Simulation summary

Task: estimate the r2SCAN+rVV10 result for MeCHO adsorbed on bare TiN(100) (molecular adsorbate, areal density 0.86 nm⁻²).
Answer: shortest bond from adsorbate C to surface Ti 2.24 Å, shortest bond from adsorbate O to surface Ti 1.83 Å, largest change in C-O bond length on adsorption 0.230 Å, largest change in C-C bond length on adsorption 0.019 Å and largest change in C-H bond length on adsorption 0.013 Å

Task: estimate the r2SCAN+rVV10 result for C2H2 adsorbed on bare C54-TiSi2(001) (coverage 0.64 per nm², intact) (remark: the thin slab distorts; the surface is metastable, as it has a lower form).
Answer: shortest bond from adsorbate C to surface Ti 2.35 Å, shortest bond from adsorbate C to surface Si 1.86 Å, largest change in C-C bond length on adsorption 0.195 Å and largest change in C-H bond length on adsorption 0.029 Å

Task: estimate the rev-vdW-DF2 result for CH3NC adsorbed on Al-terminated γ-TiAl(110).
Answer: shortest bond from adsorbate C to surface Ti 2.00 Å, shortest bond from adsorbate C to surface Al 2.09 Å, shortest bond from adsorbate N to surface Al 1.91 Å, shortest bond from adsorbate N to surface Ti 2.45 Å, longest C-N bond length within the adsorbate 1.46 Å and C-H bond length within the adsorbate 1.10 Å

Task: estimate the vdW-DF2 result for GaEt3 adsorbed on bare Ti(0001) (coverage 0.84 per nm², intact) (remark: at best metastable, as a reacted form is lower in r2SCAN+rVV10).
Answer: shortest bond from adsorbate C to surface Ti 2.16 Å

Task: estimate the r2SCAN+rVV10 result for RuCp2 adsorbed on bare anatase TiO2(101) (molecular adsorbate, areal density 0.86 nm⁻²).
Answer: shortest bond from adsorbate C to surface Ti 2.86 Å, largest change in C-C bond length on adsorption 0.012 Å and largest change in Ru-C bond length on adsorption -0.011 Å